Calculated properties

At the MACE-MPA-0 (machine-learned potential) level, cubic GeO6Sr2Ti [Fm-3m] shows a cell volume per atom of 11.8 Å³/atom.